Crystal  Symmetry  Case  Functional  Remark  Result
NaMg14Nb  P-6m2  -  SCAN  -  density of states within about 0.4 eV of the Fermi level 0.521 states/eV per atom
La4BiSb  Cmcm  -  AM05  -  density of states within about 0.4 eV of the Fermi level 1.186 states/eV per atom
Ru2Co3Si10  I4/mmm, no. 139  -  DFT (LDA)  -  density of states within about 0.4 eV of the Fermi level 0.402 states/eV per atom
Ru4Pt2NiAl7  P4mm, no. 99  -  LDA (VWN)  -  density of states within about 0.4 eV of the Fermi level 0.447 states/eV per atom
Fe3CoPt3Ni5  Pmm2, no. 25  -  DFT-PBE  -  density of states within about 0.4 eV of the Fermi level 0.877 states/eV per atom; spin polarisation near the Fermi level -53.32 %; largest spin moment on one atom 3.002 μB
C14 NbFe2  -  +2.25% shear strain between [0001] and [1-100]  DFT-PBE  -  density of states within about 0.4 eV of the Fermi level 1.365 states/eV per atom; spin polarisation near the Fermi level -5.46 %; largest spin moment on one atom 1.396 μB; energy relative to the unstrained cell 1.582 meV/atom; shear stress 1.732 GPa
Ba5Bi3  P6_3/mcm, no. 193  +2% uniaxial strain along [1-100]  WC  doubtful  density of states within about 0.4 eV of the Fermi level 0.385 states/eV per atom
W2MoReTe8  Pm, no. 6  +1.6% biaxial strain in the (001) plane, other dimensions held  PBE+D3(BJ)  -  density of states within about 0.4 eV of the Fermi level 0.416 states/eV per atom; energy relative to the unstrained cell 6.930 meV/atom; mean in-plane stress, positive in tension 2.800 GPa